formula; symmetry; case; functional; remark; result
two-atom system of uncharged V and Ba in free space; -; vs. E_cm, classical scattering on the repulsive part of V(r), lowest state found; scalar-relativistic ωB97M-V; not checked against measurements; "momentum-transfer cross section (at 100 eV) 4.59 Å²; momentum-transfer cross section (at 300 eV) 2.84 Å²; momentum-transfer cross section (at 1000 eV) 1.49 Å²; momentum-transfer cross section (at 3000 eV) 0.775 Å²"
non-crystalline In–Ga–Zn oxide with [In]:[Ga]:[Zn] = 5:1:6; -; "Zn atom (bonded to 4 O; 3.81 Å from the defect) at an O vacancy holding one H (charge +1; as H on metal; the missing O was bonded to 2 In and 2 Zn; nearest metals Zn at 2.0 Å, In at 2.3 Å, Zn at 2.4 Å, In at 2.5 Å and Zn at 2.9 Å)"; LAK on r²SCAN geometries; "such values missed their lab check; a learned potential made the glass"; quadrupole coupling C_Q of ⁶⁷Zn 17.5 MHz
gaseous IrCp(CO)(PMe3); -; name: carbonyl(cyclopentadienyl)(trimethylphosphine)iridium; ωB97M-V//ωB97X-D3(BJ); "not checked against measurements; the ion is at best metastable"; anion vertical detachment energy 0.76 eV
gaseous W(CO)5(NCMe); -; NCMe: acetonitrile; ωB97M-V//PBE0-D3(BJ); -; ground-state spin multiplicity 1
cristobalite-like GeSe₂; I4̄2d; vanadium incorporated on the Ge sublattice; HSE06; "a further charge may be stable; a charge may not be stable; this method missed its lab check"; highest stable charge 1 e
C2H2 adsorbed on Si-terminated MnP-type RhSi(011) (axes b < a < c); -; -; rev-vdW-DF2; -; "shortest bond from adsorbate C to surface Si 1.88 Å; shortest bond from adsorbate C to surface Rh 2.27 Å; C-H bond length within the adsorbate 1.10 Å; C-C bond length within the adsorbate 1.41 Å"
Co(0001) (clean surface); -; ordered monolayer of the alkyne C14H26 (R-C≡CH → RCC* + ½ H2, R = dodecyl), areal density 3.81 nm⁻², 1-molecule supercell; rev-vdW-DF2; this kind of calculation missed its lab check; monolayer thickness (from the uncoated surface's top atom to the molecules', not counting H) 11.7 Å
gaseous InH2Cl; -; name: chlorodihydridoindium; binary-encounter-Bethe (BEB) theory on Hartree-Fock orbitals with an ωB97M-V threshold; not checked against measurements; "peak total electron-impact ionization cross section 8.01 Å²; electron energy at the peak of the ionization cross section 70 eV"
W₂C; P3̄1m; vacancy-mediated migration of Ti, replacing tungsten, with a tungsten-site vacancy as its partner; optB86b-vdW on r²SCAN geometries; the same calculation in r2SCAN missed its lab check; activation energy of diffusion at a fixed vacancy concentration 2.94 eV
amorphous SiO₂ with a methylated surface, used as a model of SiOCH, having 2.8 Si-CH₃ and 1.4 OH per square nanometer; -; "bis(ethylcyclopentadienyl)ruthenium adsorbed on a full inhibitor layer of (dimethylamino)dimethyl(octyl)silane (bound by SiMe2(nOct)(NMe2) + H* → SiC10H23* + C2H7N; 0.7 per nm²), cell footprint 1.45 nm²"; transition-state theory on HSE06-D3(BJ)//r²SCAN+rVV10; "not checked against measurements; one patch of a glass that a learned potential made; the slab may have a lower form; with estimated vibrations"; "Arrhenius activation energy of molecular desorption (250 °C) 0.62 eV; log10 of the rate constant of molecular desorption in s⁻¹ (150 °C) 10.8; log10 of the rate constant of molecular desorption in s⁻¹ (250 °C) 12.2"
Ru(acac)2* → Ru(acac)* + acac* on Ru(101̄5); -; acac: acetylacetonate; optB88-vdW//rev-vdW-DF2; this method puts whole depositions too far uphill; reaction energy (each species adsorbed separately) -0.54 eV
bare Pnma-NiSi(010) (shortest cell edge along b); -; "F atom (in F5Mo; bonded to Mo, and to Ni of the surface) of reacted MoF6 (split into F4Mo (on Ni and Si) and 2 × F (on Si)), adsorption density 0.89 nm⁻²"; r²SCAN ΔSCF on r²SCAN+rVV10 geometries; "not checked against measurements; the thin slab distorts; the surface is metastable, as it has a lower form; other products may be lower"; "core-level F 1s binding-energy shift (relative to F bonded to Mo in gaseous MoF6, after adding the adsorbate-free surface's work function) -4.48 eV; initial-state part of the F 1s shift (relative to F bonded to Mo in gaseous MoF6, after adding the adsorbate-free surface's work function) -1.48 eV; final-state (screening) part of the F 1s shift (relative to F bonded to Mo in gaseous MoF6, after adding the adsorbate-free surface's work function) -3.00 eV"
beta-Ga₂O₃; -; point defect Cᵢ, total spin moment of 0 μB in the 0 charge state and 1 μB in the -1 charge state, with a metastable structure in the 0 charge state; DD-r²SCAN; "a lower electronic state was found; such values missed their lab check"; relaxation energy (charge 0, from the geometry of charge -1) 1.90 eV
ZrSi₂; Cmcm; point defect V_Zr; RPBE + dilute-defect thermodynamics; not checked against measurements; effective formation energy at low temperature (stoichiometric crystal) 0.99 eV
bare TiN(100); -; "tricarbonyl(trimethylenemethane)ruthenium adsorbed on a full inhibitor layer of ethanethiol (bound by EtSH → C2H5S* + ½ H2; 5.0 per nm²), less one molecule per cell,, 1.78 nm² cell"; r²SCAN+rVV10; -; "shortest distance from the molecule's O to the surface's Ti 2.22 Å; height of the precursor's Ru above the undisturbed layer's top heavy atom 0.6 Å; net Bader charge of the adsorbed molecule -0.06 e"
short-circuited TaN(111)/ZnO(0001)/TaN(111) capacitor with a wurtzite film and Ta-terminated electrodes; -; 8 cation planes across the film, misfit taken up by straining the rock-salt TaN, single-domain configuration; LDA on r²SCAN+rVV10 geometries; "the same calculation in HSE06 missed its lab check; an interface reacted; sensitive to the k-mesh; carriers spilled into the film in r2SCAN+rVV10, so barriers and fields reflect a pinned band edge, not the interface"; "electron barrier (interface that the polarization points away from) -0.47 eV; electron barrier (interface that the polarization points toward) -0.46 eV; hole barrier (interface that the polarization points away from) 1.23 eV; hole barrier (interface that the polarization points toward) 1.22 eV"